Computed values

formula; symmetry; case; functional; V/N [Å³/atom]
Fe6Co2PtNi3; Pm; -1.2% biaxial strain in the (001) plane; SevenNet-0 (machine-learned potential); 11.7
titanium orthosilicate (TiSiO4); I41md; at 4.5 GPa; PET-OMat-S (machine-learned potential); 9.2
ordered Sn0.5Si0.5O2; P2; +1.6% biaxial strain in the (100) plane; PBE+D3(BJ); 14.1
ZrRuPBr; Pmm2; -; DFT (PBE); 23.3